Calculated properties

Crystal, Symmetry, Case, Theory, Remark, Result
gaseous Al(NH2)2Cl, -, -, ωB97X-D3(BJ), -, electric dipole moment 2.52 D
Ge (germanium), -, substitutional rhodium, r2SCAN with HSE06 band edges, "an unsure finite-size correction; unreliable, as a larger cell changes the relaxation energy greatly; this method missed its lab check on levels", relaxation energy for hole capture in charge state -1 0.24 eV
diamond cubic Si, Fd-3m, "Se on Si's site next to interstitial F, charge 0, spin 1/2, about Cs symmetry, nucleus: Si with 4 Si at 2.36 Å, 4.46 Å from the atom with the most spin, mean of 6 alike", r2SCAN on HSE06 geometries, probably depends on the cell's size; sensitive to the k-mesh, Voronoi spin population of the atom 0.002 electrons
4H-carborundum, -, "complex of a magnesium atom occupying a silicon lattice site and fluorine at an interstitial site, Si(h) site, total magnetization 0 μ_B (q = -1) and 1 μ_B (q = -2), metastable structure at q = -1", HISS, a lower electronic state was found; one charge is never the lowest (negative U); one vibration describes it poorly; such values missed their lab check, "S (q = -1, from the q = -2 geometry) 49; ħω_eff, charge state q = -1, along the -1/-2 configuration coordinate 40 meV; ħω_eff, charge state q = -2, along the -1/-2 configuration coordinate 47 meV"